PdPtNi8 (P4/m, no. 83) / PET-OMat-S (machine-learned potential) / arithmetic mean of the Voigt and Reuss shear moduli: 78.35 GPa / aggregate Young's modulus Y (VRH): 207.5 GPa / ω_max(Γ) of the simulation cell: 262.4 cm^-1 / ΔH_mix relative to PtNi4 (I4/m) and PdNi4 (I4/m): 0.318 meV atom⁻¹ / ν_H: 0.324 / v_L (polycrystal): 5.268 km/s
MgCdAs4 (P2221, no. 17), superlattice period 2 + 2 / PET-OMat-S (machine-learned potential) / arithmetic mean of the Voigt and Reuss shear moduli: 15.61 GPa / aggregate Young's modulus Y (VRH): 40.57 GPa / ν_H: 0.299 / v_L (polycrystal): 3.406 km/s / polycrystalline shear wave velocity: 1.824 km/s / Θ_D (elastic): 205.4 K
Cs2CaMgAs2 (P-4m2) / PET-OMat-S (machine-learned potential) / arithmetic mean of the Voigt and Reuss shear moduli: 11.74 GPa / aggregate Young's modulus Y (VRH): 29.17 GPa / elastic stiffness c11: 42.99 GPa / elastic stiffness c12: 13.70 GPa / elastic stiffness c13: 11.22 GPa / elastic stiffness c33: 21.72 GPa
ScAsS2 (P1, no. 1) / PET-MAD-S 1.6 (machine-learned potential) / arithmetic mean of the Voigt and Reuss shear moduli: 16.18 GPa / aggregate Young's modulus Y (VRH): 41.36 GPa / ν_H: 0.278 / v_L (polycrystal): 4.066 km/s / polycrystalline shear wave velocity: 2.255 km/s / Θ_D (elastic): 259.3 K
TiZr5C3 (R3, no. 146) / SevenNet-0 (machine-learned potential) / arithmetic mean of the Voigt and Reuss shear moduli: 46.79 GPa / aggregate Young's modulus Y (VRH): 124.2 GPa / elastic stiffness c11: 218.5 GPa / elastic stiffness c12: 73.27 GPa / elastic stiffness c13: 81.64 GPa / elastic stiffness c33: 169.8 GPa
B2Al2NAs2P (P1, no. 1) / PET-OMat-S (machine-learned potential) / arithmetic mean of the Voigt and Reuss shear moduli: 77.31 GPa / aggregate Young's modulus Y (VRH): 191.2 GPa / ω_max(Γ) of the simulation cell: 794.5 cm^-1 / ΔH_mix relative to B2Al2NP3 (C2) and B2Al2NAs3 (C2): -5.519 meV atom⁻¹ / ν_H: 0.237 / v_L (polycrystal): 7.604 km/s
WNbC (P-3m1, no. 164) / PET-MAD-S 1.6 (machine-learned potential) / arithmetic mean of the Voigt and Reuss shear moduli: 96.64 GPa / aggregate Young's modulus Y (VRH): 258.4 GPa / elastic stiffness c11: 419.6 GPa / elastic stiffness c12: 170.8 GPa / elastic stiffness c13: 189.8 GPa / elastic stiffness c33: 437.6 GPa
Ga2BP3 (I-4m2, no. 119) / PET-OMat-S (machine-learned potential) / arithmetic mean of the Voigt and Reuss shear moduli: 63.56 GPa / aggregate Young's modulus Y (VRH): 157.0 GPa / elastic stiffness c11: 190.7 GPa / elastic stiffness c12: 35.58 GPa / elastic stiffness c13: 65.34 GPa / elastic stiffness c33: 175.0 GPa